DFT results

crystal & space group & case & theory & remark & result \\
\hline
gas-phase reaction Hf(NMe2)3(OiPr) → Hf(NMe2)3 + OiPr & - & - & a collision-limit estimate on r2SCAN-D4//PBE0-D3(BJ) & not checked against measurements & log10 of an upper bound on the high-pressure rate constant in s⁻¹ at 200 °C -34.7; log10 of an upper bound on the high-pressure rate constant in s⁻¹ at 300 °C -25.3; log10 of an upper bound on the high-pressure rate constant in s⁻¹ at 400 °C -18.6 \\
SiClI$_{3}$* dissociation to SiClI$_{2}$* + I* over the hexagonal MoSi$_{2}$(10-11) surface with Si termination & - & - & rev-vdW-DF2 & not checked against measurements; the surface itself rearranges & energy change of the surface reaction, each species adsorbed on its own -1.45 eV \\
Ge–Se pair (neutral atoms, isolated) & - & pair energy minus the sum of the isolated-atom energies, lowest state found & scalar-relativistic ωB97M-V & not checked against measurements & V(r = 2 Å) -4.694 eV \\
CH$_{3}$CCHCC* dissociation into CH$_{3}$CCH* and C2* on Mo(321) & - & - & harmonic transition-state theory on optB88-vdW//rev-vdW-DF2 & the same calculation in rev-vdW-DF2 missed its lab check on barriers; the barrier may be far too high, as the path may not begin at the reactant's lowest pose & log₁₀ of the forward rate constant k$_{f}$ (s⁻¹) at 200 °C 4.6; log₁₀ of the forward rate constant k$_{f}$ (s⁻¹) at 300 °C 6.1; log₁₀ of the forward rate constant k$_{f}$ (s⁻¹) at 400 °C 7.1; log10 of the site-normalized backward rate constant in s⁻¹ at unit coverages, 300 °C -0.1 \\
bare TiN(100) surface versus an amorphous Al$_{2}$O$_{3}$ surface with 7.2 OH per nm² & - & initial uptake of tricarbonyl(cycloheptatriene)molybdenum after the inhibitor acetic acid (100 Pa; a layer with a one-molecule gap in each cell wherever it stays), under 10 Pa of precursor & transition-state theory on optB88-vdW//r2SCAN+rVV10 (no better than guessing on published processes) & r2SCAN+rVV10 missed its lab check on sticking probabilities; first steps on ideal surfaces, not a film's selectivity; one patch of a glass that a learned potential made; the limits are for a further step that takes 1 s or no time; the slab has a lower form; this approach missed its lab check on selectivity; uptake on Al2O3 is rough; uptake on TiN(100) is rough & lower end of the estimated range of log10 of the TiN(100) versus Al$_{2}$O$_{3}$ uptake-rate ratio at 150 °C 0.1; lower end of the estimated range of log10 of the TiN(100) versus Al$_{2}$O$_{3}$ uptake-rate ratio at 250 °C -2.4; lower end of the estimated range of log10 of the TiN(100) versus Al$_{2}$O$_{3}$ uptake-rate ratio at 350 °C -3.7; upper end of the estimated range of log10 of the TiN(100)-to-Al$_{2}$O$_{3}$ uptake rate ratio at 150 °C 11.5; upper end of the estimated range of log10 of the TiN(100)-to-Al$_{2}$O$_{3}$ uptake rate ratio at 250 °C 9.1; upper end of the estimated range of log10 of the TiN(100)-to-Al$_{2}$O$_{3}$ uptake rate ratio at 350 °C 7.5 \\
O_Pt defect 2.3 Å below the Pt(111) surface & - & O moves off-site on relaxation & r2SCAN+rVV10 on rescaled rev-vdW-DF2 geometries & the same calculation in rev-vdW-DF2 missed its lab check on pure metals; metastable, as the impurity lies over 1 eV lower away from the site & O_Pt defect formation energy with chemical potentials from gas-phase H$_{2}$O minus H$_{2}$ for O and the elemental solid for Pt 3.26 eV; impurity segregation energy, E(this site) − E(same site type 4.6 Å deep) -0.09 eV \\
La-doped zinc-blende AlN (8.33% of cations replaced) & - & no applied stress, one SQS realization with cell contents Al$_{44}$La$_{4}$N$_{48}$ & DFT-LDA & not checked against measurements & relative energy (wurtzite phase = 0) 41.5 meV per formula unit \\
tungstenite (WS$_{2}$) & P6$_{3}$/mmc, hexagonal & Gd$_{\mathrm{W}}$, dopant-favourable growth limit, (Δμ_Gd, Δμ_W) = (-6.14, -2.74) eV with respect to the elements & r2SCAN+rVV10 with HSE06 band edges & the guest's 4f shell is frozen; not checked against measurements & formation energy (charge 0, Fermi level at VBM) 4.32 eV; formation energy (charge -2, Fermi level at VBM) 5.42 eV; formation energy (charge -3, Fermi level at VBM) 6.93 eV \\
an isolated pair of neutral Al and Cs atoms & - & lowest electronic state found, relative to the separate atoms & scalar-relativistic MP2 & not checked against measurements & V(r = 2.2 Å) 2.599 eV; V(r = 2.4 Å) 1.222 eV; V(r = 2.6 Å) 0.433 eV; V(r = 2.8 Å) -0.002 eV \\
the gas-phase dissociative electron attachment e⁻ + SiHBrI2 → SiHI2⁻ + Br & - & - & r2SCAN-D4//ωB97X-D3(BJ) & not checked against measurements & thermodynamic threshold energy at 0 K 1.06 eV \\
gaseous IrO2(OH) & - & name: hydroxodioxoiridium & ωB97M-V//ωB97X-D3(BJ) & not checked against measurements; unsure, as CCSD(T) disagrees & vertical electron affinity (VEA) 1.96 eV \\
a-In–Ga–Zn–O with cation ratio In:Ga:Zn = 4:1:1 & - & O atom (neighbours Ga at 2.05 Å (which has 5 O), In at 2.11 Å (5 O), In at 2.24 Å (6 O), In at 2.29 Å (6 O)), pristine structure from quench run 1 & HSE06 ΔSCF on r2SCAN geometries & not checked against measurements; a learned potential made the glass & O 1s core-level shift (CLS) from the mean O binding energy in the pristine film 0.09 eV \\
anatase TiO$_{2}$ with 2 Ti replaced by Sn in a supercell of 8 formula units & - & single SQS, zero stress, space group C2/m & r2SCAN+rVV10 & not checked against measurements & effective coordination number of Sn 6; maximum Sn displacement from the ideal position 0.04 angstrom; maximum O displacement from the ideal position 0.13 angstrom \\
bare (110) face of tungsten & - & reaction [C5H7O2]* + HfCp(OMe)3 → OMe* + [C5H7O2]Hf(C5H5)(OMe)2* (HfCp(OMe)3 = (cyclopentadienyl)trimethoxohafnium) at a full inhibitor layer of acetylacetone (enol) (bound by Hacac → C5H7O2* + ½ H2; 2.7 per nm²), A = 1.48 nm² per cell & r2SCAN+rVV10 & - & reacting Hf-O distance at the transition state (shorter of two) 2.22 angstrom; longer reacting Hf-O distance at the transition state 2.71 angstrom; O–W distance between the reacting atoms in the transition state 2.10 angstrom \\
the gas-phase protolysis SiHCl3 + (CH3)2NNH2 → SiCl3NHN(CH3)2 + H2 & - & - & PBE0-D3(BJ)//ωB97X-D3(BJ) & - & enthalpy of reaction at 298 K -64.9 kJ mol⁻¹ \\
perovskite modification of SrTiO$_{3}$ & - & (111) film clamped to the lattice of SrRuO3, space group R3c, pseudocubic axes a ≤ b ≤ c, single domain at 0 K and fixed strain & GGA-PBEsol & the same calculation in r2SCAN+rVV10 missed its lab check; functionals disagree on whether it's polar; seems to include a switch that may be irreversible; the cell is polar, so this may be a frozen ferroelectric's response; r2SCAN+rVV10 missed a lab check of how strain shifts anatase's soft mode; omits the quantum motion that keeps real SrTiO3 non-polar & field-induced polarization perpendicular to the film at 1 MV/cm, for the softer field polarity 52.06 μC cm⁻²; energy density ∫E dP on charging to 1 MV/cm in the softer of the two out-of-plane directions 3.99 J/cm³ \\
clean (100) surface of TiN & - & reaction Mo(cht)(CO)3 → C10H7MoO3* + H* (by C-H scission, on the surface's metal atoms; Mo(cht)(CO)3 = tricarbonyl(cycloheptatriene)molybdenum) at a full inhibitor layer of butanal (bound by butanal → C4H7O* + ½ H2; 5.6 per nm²), A = 1.78 nm² per cell & r2SCAN+rVV10 & not checked against measurements; a higher saddle may lie on the way & ΔE‡ relative to the separated reactants 3.44 eV; ΔE$_{TS}$ = E$_{TS}$(with inhibitor) − E$_{TS}$(without inhibitor), best site on each surface 4.16 eV \\
ZrO$_{2}$:La (6.25 cat%) in the monoclinic P21/c phase with compensating V_O on 1.56% of sites & - & no applied stress, one SQS realization with cell contents Zr$_{30}$La$_{2}$O$_{63}$ & GGA-PBEsol & not checked against measurements & average ion-clamped dielectric constant ε$_{∞}$ 5.27 \\
4-atom iridium nucleus on the clean monoclinic HfO$_{2}$(-111) surface & - & non-reacted adsorption configuration & rev-vdW-DF2 & the same calculation in r2SCAN+rVV10 missed its lab check & energy of the heaped or upright form less the flat-lying form -0.15 eV \\
aqueous conversion of [Ga(CH3N5)2(OH)2(H2O)2]⁺ (octahedral, singlet, ligand bound by 2 ring N, protonated at ring N ×2) to [Ga(CH3N5)2(OH)2]⁺ (tetrahedral, singlet, ligand bound by 2 ring N, protonated at ring N ×2) & - & balanced by liquid water; ligand, in any protonation state: 5-aminotetrazolate & r2SCAN-D4/SMD//B3LYP-D4 with no outer waters & not checked against measurements & standard Gibbs free energy change at 25 °C 3.4 kJ mol⁻¹ \\
OH/NH-covered β-Si$_{3}$N$_{4}$(0001), with 6.0 OH nm⁻² and 6.0 NH nm⁻² & - & reaction O-H* + hexyne → O-(hexyne·H)* (hexyne = 3-hexyne), A = 1.50 nm², P = 10 Pa & transition-state theory on rev-vdW-DF2//r2SCAN+rVV10 & this method missed its lab check on sticking probabilities; the slab has a lower form & log10 of the net rate per site in s⁻¹ at 150 °C, ignoring competing reactions -13.1; log10 of the net rate per site in s⁻¹ at 250 °C, ignoring competing reactions -10.6; log10 of the net rate per site in s⁻¹ at 350 °C, ignoring competing reactions -8.9; log10 of the net rate per site in s⁻¹ at 450 °C, ignoring competing reactions -7.7 \\
amorphous In-Ga-Zn oxide (In:Ga:Zn = 1:1:2) & - & Zn atom (neighbours O at 1.98, 1.99 and 2.01 Å; H at 1.67 Å; nearest metal Zn at 2.73 Å; 1.67 Å from the defect) at an O vacancy holding one H (charge +1; as H on metal; the missing O was bonded to 1 In, 1 Ga and 2 Zn; nearest metals Zn at 1.9 Å, Zn at 1.9 Å, In at 2.3 Å, Ga at 2.9 Å and Ga at 3.6 Å) & HSE06 ΔSCF on r2SCAN geometries & not checked against measurements; a learned potential made the glass; without the cell's charged background, about 0.2 eV higher per unit of positive charge & Zn 2p core-level shift (CLS) from the mean Zn binding energy in the pristine film 0.43 eV \\
hexagonal AlN & P6$_{3}$mc, hexagonal & hexagonal wurtzite, (0001)[1-100] shear superimposed on a constant hydrostatic tensile preload of 2 GPa, other stresses relaxed, stress and strain zeroed after preloading & GGA-PBEsol & - & true stress in shear at 21% strain 17.5 GPa; true stress in shear at 24.5% strain 18.6 GPa; true stress in shear at 28% strain 19.2 GPa; true stress in shear at 31.5% strain 18.9 GPa; true stress in shear at 35% strain 16.8 GPa \\
Cu/Ir(100), single adatom at a close-packed step & - & - & r2SCAN+rVV10 & this method missed its lab check on barriers & hopping activation energy on the upper side of the step, on the terrace 0.724 eV; step-edge diffusion barrier (hopping along the step's foot) 0.613 eV; interlayer hopping barrier E$_{a}$, upper step edge → lower terrace 0.964 eV; Schwoebel barrier for hopping over the step edge (descent saddle less terrace saddle) 0.245 eV \\